Calculated properties

Formula  Case  Theory  Remark  Result
gaseous TaCl4(NMe2)  name: tetrachloro(dimethylamido)tantalum  binary-encounter-Bethe (BEB) theory on G0W0 levels//ωB97X-D3(BJ)  not checked against measurements  ⟨σ_ion v⟩ for Maxwellian electrons at kT_e = 2 eV 5.5e-16 m³/s; ⟨σ_ion v⟩ for Maxwellian electrons at kT_e = 3 eV 5.1e-15 m³/s; ⟨σ_ion v⟩ for Maxwellian electrons at kT_e = 5 eV 3.5e-14 m³/s; ⟨σ_ion v⟩ for Maxwellian electrons at kT_e = 10 eV 1.9e-13 m³/s
gaseous Mg(tBu)Cl  name: (tert-butyl)chloromagnesium  binary-encounter-Bethe (BEB) theory on G0W0 levels//ωB97X-D3(BJ)  not checked against measurements  ⟨σ_ion v⟩ for Maxwellian electrons at kT_e = 2 eV 5.9e-16 m³/s; ⟨σ_ion v⟩ for Maxwellian electrons at kT_e = 3 eV 4.5e-15 m³/s; ⟨σ_ion v⟩ for Maxwellian electrons at kT_e = 5 eV 2.8e-14 m³/s; ⟨σ_ion v⟩ for Maxwellian electrons at kT_e = 10 eV 1.4e-13 m³/s
gaseous W(CO)5(NH3)  name: amminepentacarbonyltungsten  binary-encounter-Bethe (BEB) theory on G0W0 levels//ωB97X-D3(BJ)  not checked against measurements  ⟨σ_ion v⟩ for Maxwellian electrons at kT_e = 2 eV 1.6e-15 m³/s; ⟨σ_ion v⟩ for Maxwellian electrons at kT_e = 3 eV 8.3e-15 m³/s; ⟨σ_ion v⟩ for Maxwellian electrons at kT_e = 5 eV 4e-14 m³/s; ⟨σ_ion v⟩ for Maxwellian electrons at kT_e = 10 eV 1.8e-13 m³/s
gaseous Mn(MeCp)(CO)2  name: dicarbonyl(methylcyclopentadienyl)manganese  binary-encounter-Bethe (BEB) theory on G0W0 levels//ωB97X-D3(BJ)  not checked against measurements; a ground state's spin is unsure  ⟨σ_ion v⟩ for Maxwellian electrons at kT_e = 2 eV 1.1e-15 m³/s; ⟨σ_ion v⟩ for Maxwellian electrons at kT_e = 3 eV 6.5e-15 m³/s; ⟨σ_ion v⟩ for Maxwellian electrons at kT_e = 5 eV 3.5e-14 m³/s; ⟨σ_ion v⟩ for Maxwellian electrons at kT_e = 10 eV 1.7e-13 m³/s
gaseous Ga(CF3)3  name: tris(trifluoromethyl)gallium  binary-encounter-Bethe (BEB) theory on G0W0 levels//ωB97X-D3(BJ)  not checked against measurements  ⟨σ_ion v⟩ for Maxwellian electrons at kT_e = 2 eV 5.6e-17 m³/s; ⟨σ_ion v⟩ for Maxwellian electrons at kT_e = 3 eV 7.9e-16 m³/s; ⟨σ_ion v⟩ for Maxwellian electrons at kT_e = 5 eV 8.5e-15 m³/s; ⟨σ_ion v⟩ for Maxwellian electrons at kT_e = 10 eV 6.8e-14 m³/s
gaseous AlCl(SMe)  name: chloro(methanethiolato)aluminium  binary-encounter-Bethe (BEB) theory on G0W0 levels//ωB97X-D3(BJ)  not checked against measurements  ⟨σ_ion v⟩ for Maxwellian electrons at kT_e = 2 eV 6.1e-16 m³/s; ⟨σ_ion v⟩ for Maxwellian electrons at kT_e = 3 eV 4.3e-15 m³/s; ⟨σ_ion v⟩ for Maxwellian electrons at kT_e = 5 eV 2.5e-14 m³/s; ⟨σ_ion v⟩ for Maxwellian electrons at kT_e = 10 eV 1.1e-13 m³/s
gaseous YCp2Br  name: bromobis(cyclopentadienyl)yttrium  binary-encounter-Bethe (BEB) theory on G0W0 levels//ωB97X-D3(BJ)  not checked against measurements  ⟨σ_ion v⟩ for Maxwellian electrons at kT_e = 2 eV 1.5e-15 m³/s; ⟨σ_ion v⟩ for Maxwellian electrons at kT_e = 3 eV 1e-14 m³/s; ⟨σ_ion v⟩ for Maxwellian electrons at kT_e = 5 eV 5.7e-14 m³/s; ⟨σ_ion v⟩ for Maxwellian electrons at kT_e = 10 eV 2.6e-13 m³/s
gaseous AlMe3(OMe2)  name: (dimethyl ether)trimethylaluminium  binary-encounter-Bethe (BEB) theory on G0W0 levels//ωB97X-D3(BJ)  not checked against measurements  ⟨σ_ion v⟩ for Maxwellian electrons at kT_e = 2 eV 5.8e-16 m³/s; ⟨σ_ion v⟩ for Maxwellian electrons at kT_e = 3 eV 4.6e-15 m³/s; ⟨σ_ion v⟩ for Maxwellian electrons at kT_e = 5 eV 2.9e-14 m³/s; ⟨σ_ion v⟩ for Maxwellian electrons at kT_e = 10 eV 1.5e-13 m³/s
gaseous SiMe(NEt2)  name: (diethylamido)(methyl)silicon  binary-encounter-Bethe (BEB) theory on G0W0 levels//ωB97X-D3(BJ)  not checked against measurements  ⟨σ_ion v⟩ for Maxwellian electrons at kT_e = 2 eV 8.9e-16 m³/s; ⟨σ_ion v⟩ for Maxwellian electrons at kT_e = 3 eV 5.8e-15 m³/s; ⟨σ_ion v⟩ for Maxwellian electrons at kT_e = 5 eV 3.3e-14 m³/s; ⟨σ_ion v⟩ for Maxwellian electrons at kT_e = 10 eV 1.6e-13 m³/s
gaseous Mo(OAc)2  name: bis(acetato)molybdenum  binary-encounter-Bethe (BEB) theory on G0W0 levels//ωB97X-D3(BJ)  not checked against measurements  ⟨σ_ion v⟩ for Maxwellian electrons at kT_e = 2 eV 6.9e-16 m³/s; ⟨σ_ion v⟩ for Maxwellian electrons at kT_e = 3 eV 4.7e-15 m³/s; ⟨σ_ion v⟩ for Maxwellian electrons at kT_e = 5 eV 2.8e-14 m³/s; ⟨σ_ion v⟩ for Maxwellian electrons at kT_e = 10 eV 1.4e-13 m³/s
gaseous Zr(NCO)(OMe)3  name: (isocyanato)trimethoxozirconium  binary-encounter-Bethe (BEB) theory on G0W0 levels//ωB97X-D3(BJ)  not checked against measurements  ⟨σ_ion v⟩ for Maxwellian electrons at kT_e = 2 eV 4.3e-16 m³/s; ⟨σ_ion v⟩ for Maxwellian electrons at kT_e = 3 eV 3.8e-15 m³/s; ⟨σ_ion v⟩ for Maxwellian electrons at kT_e = 5 eV 2.7e-14 m³/s; ⟨σ_ion v⟩ for Maxwellian electrons at kT_e = 10 eV 1.5e-13 m³/s
gaseous Ti(vinyl)(NMe2)3  name: tris(dimethylamido)(vinyl)titanium  binary-encounter-Bethe (BEB) theory on Hartree-Fock orbitals with an ωB97M-V threshold  not checked against measurements  ⟨σ_ion v⟩ for Maxwellian electrons at kT_e = 2 eV 1.1e-15 m³/s; ⟨σ_ion v⟩ for Maxwellian electrons at kT_e = 3 eV 7.2e-15 m³/s; ⟨σ_ion v⟩ for Maxwellian electrons at kT_e = 5 eV 4.3e-14 m³/s; ⟨σ_ion v⟩ for Maxwellian electrons at kT_e = 10 eV 2.2e-13 m³/s
gaseous Mo(vtms)(CO)5  name: pentacarbonyl(vinyltrimethylsilane)molybdenum  binary-encounter-Bethe (BEB) theory on G0W0 levels//ωB97X-D3(BJ)  not checked against measurements  ⟨σ_ion v⟩ for Maxwellian electrons at kT_e = 2 eV 1.5e-15 m³/s; ⟨σ_ion v⟩ for Maxwellian electrons at kT_e = 3 eV 9.4e-15 m³/s; ⟨σ_ion v⟩ for Maxwellian electrons at kT_e = 5 eV 5.4e-14 m³/s; ⟨σ_ion v⟩ for Maxwellian electrons at kT_e = 10 eV 2.7e-13 m³/s
gaseous GaHMe  name: hydrido(methyl)gallium  binary-encounter-Bethe (BEB) theory on G0W0 levels//ωB97X-D3(BJ)  not checked against measurements  ⟨σ_ion v⟩ for Maxwellian electrons at kT_e = 2 eV 4.9e-16 m³/s; ⟨σ_ion v⟩ for Maxwellian electrons at kT_e = 3 eV 2.8e-15 m³/s; ⟨σ_ion v⟩ for Maxwellian electrons at kT_e = 5 eV 1.4e-14 m³/s; ⟨σ_ion v⟩ for Maxwellian electrons at kT_e = 10 eV 6e-14 m³/s
gaseous Ir(acac)2  name: bis(acetylacetonato)iridium  binary-encounter-Bethe (BEB) theory on G0W0 levels//ωB97X-D3(BJ)  not checked against measurements  ⟨σ_ion v⟩ for Maxwellian electrons at kT_e = 2 eV 2.2e-15 m³/s; ⟨σ_ion v⟩ for Maxwellian electrons at kT_e = 3 eV 1.3e-14 m³/s; ⟨σ_ion v⟩ for Maxwellian electrons at kT_e = 5 eV 6.6e-14 m³/s; ⟨σ_ion v⟩ for Maxwellian electrons at kT_e = 10 eV 3e-13 m³/s
gaseous AlCl2(NEtMe)  name: dichloro(ethylmethylamido)aluminium  binary-encounter-Bethe (BEB) theory on G0W0 levels//ωB97X-D3(BJ)  not checked against measurements  ⟨σ_ion v⟩ for Maxwellian electrons at kT_e = 2 eV 4.1e-16 m³/s; ⟨σ_ion v⟩ for Maxwellian electrons at kT_e = 3 eV 3.7e-15 m³/s; ⟨σ_ion v⟩ for Maxwellian electrons at kT_e = 5 eV 2.6e-14 m³/s; ⟨σ_ion v⟩ for Maxwellian electrons at kT_e = 10 eV 1.4e-13 m³/s
gaseous MoO2Cl  name: chlorodioxomolybdenum  binary-encounter-Bethe (BEB) theory on G0W0 levels//ωB97X-D3(BJ)  not checked against measurements  ⟨σ_ion v⟩ for Maxwellian electrons at kT_e = 2 eV 1.6e-16 m³/s; ⟨σ_ion v⟩ for Maxwellian electrons at kT_e = 3 eV 1.6e-15 m³/s; ⟨σ_ion v⟩ for Maxwellian electrons at kT_e = 5 eV 1.2e-14 m³/s; ⟨σ_ion v⟩ for Maxwellian electrons at kT_e = 10 eV 6.7e-14 m³/s
gaseous Cu(NMe2)2  name: bis(dimethylamido)copper  binary-encounter-Bethe (BEB) theory on Hartree-Fock orbitals with an ωB97M-V threshold  not checked against measurements; its ionization threshold is unsure  ⟨σ_ion v⟩ for Maxwellian electrons at kT_e = 2 eV 8.5e-16 m³/s; ⟨σ_ion v⟩ for Maxwellian electrons at kT_e = 3 eV 4.8e-15 m³/s; ⟨σ_ion v⟩ for Maxwellian electrons at kT_e = 5 eV 2.6e-14 m³/s; ⟨σ_ion v⟩ for Maxwellian electrons at kT_e = 10 eV 1.2e-13 m³/s
gaseous Mg(OH)(dmap)  name: (1-dimethylamino-2-propoxo)(hydroxo)magnesium  binary-encounter-Bethe (BEB) theory on G0W0 levels//ωB97X-D3(BJ)  not checked against measurements  ⟨σ_ion v⟩ for Maxwellian electrons at kT_e = 2 eV 5.7e-16 m³/s; ⟨σ_ion v⟩ for Maxwellian electrons at kT_e = 3 eV 4.5e-15 m³/s; ⟨σ_ion v⟩ for Maxwellian electrons at kT_e = 5 eV 2.9e-14 m³/s; ⟨σ_ion v⟩ for Maxwellian electrons at kT_e = 10 eV 1.5e-13 m³/s
gaseous MoCp(OH)  name: (cyclopentadienyl)(hydroxo)molybdenum  binary-encounter-Bethe (BEB) theory on G0W0 levels//ωB97X-D3(BJ)  not checked against measurements  ⟨σ_ion v⟩ for Maxwellian electrons at kT_e = 2 eV 2.2e-15 m³/s; ⟨σ_ion v⟩ for Maxwellian electrons at kT_e = 3 eV 1e-14 m³/s; ⟨σ_ion v⟩ for Maxwellian electrons at kT_e = 5 eV 4.6e-14 m³/s; ⟨σ_ion v⟩ for Maxwellian electrons at kT_e = 10 eV 1.8e-13 m³/s
gaseous SeCl(SMe)  name: chloro(methanethiolato)selenium  binary-encounter-Bethe (BEB) theory on G0W0 levels//ωB97X-D3(BJ)  not checked against measurements  ⟨σ_ion v⟩ for Maxwellian electrons at kT_e = 2 eV 5.7e-16 m³/s; ⟨σ_ion v⟩ for Maxwellian electrons at kT_e = 3 eV 4.2e-15 m³/s; ⟨σ_ion v⟩ for Maxwellian electrons at kT_e = 5 eV 2.5e-14 m³/s; ⟨σ_ion v⟩ for Maxwellian electrons at kT_e = 10 eV 1.2e-13 m³/s
gaseous Mo(Me-amd)  name: (N,N'-dimethylacetamidinato)molybdenum  binary-encounter-Bethe (BEB) theory on G0W0 levels//ωB97X-D3(BJ)  not checked against measurements  ⟨σ_ion v⟩ for Maxwellian electrons at kT_e = 2 eV 2.7e-15 m³/s; ⟨σ_ion v⟩ for Maxwellian electrons at kT_e = 3 eV 1.2e-14 m³/s; ⟨σ_ion v⟩ for Maxwellian electrons at kT_e = 5 eV 5.2e-14 m³/s; ⟨σ_ion v⟩ for Maxwellian electrons at kT_e = 10 eV 2e-13 m³/s
gaseous Ru(NH2)3  name: triamidoruthenium  binary-encounter-Bethe (BEB) theory on Hartree-Fock orbitals with an ωB97M-V threshold  not checked against measurements  ⟨σ_ion v⟩ for Maxwellian electrons at kT_e = 2 eV 5.8e-16 m³/s; ⟨σ_ion v⟩ for Maxwellian electrons at kT_e = 3 eV 3.8e-15 m³/s
gaseous SiCl(NMe2)2  name: chlorobis(dimethylamido)silicon  binary-encounter-Bethe (BEB) theory on G0W0 levels//ωB97X-D3(BJ)  not checked against measurements  ⟨σ_ion v⟩ for Maxwellian electrons at kT_e = 2 eV 8.8e-16 m³/s; ⟨σ_ion v⟩ for Maxwellian electrons at kT_e = 3 eV 5.9e-15 m³/s; ⟨σ_ion v⟩ for Maxwellian electrons at kT_e = 5 eV 3.5e-14 m³/s; ⟨σ_ion v⟩ for Maxwellian electrons at kT_e = 10 eV 1.7e-13 m³/s